beta-K2SO4-type Cs2ZnCl4: calculated and measured properties

### Density
| source | value | notes |
|---|---|---|
| expt. | 3.329 g/cm³ | pycnometry |
| r2SCAN+rVV10 | 3.5 g/cm³ | calculated |
| r²SCAN | 3.34 g/cm³ | calculated |

### Formation energy
| source | value | notes |
|---|---|---|
| expt. | -1340.5 kJ/mol, or -1.9847 eV/atom | formation enthalpy, 298.2 K, solution calorimetry |
| r2SCAN+rVV10 | -2.043 eV/atom | calculated |
| r²SCAN | -1.985 eV/atom | calculated |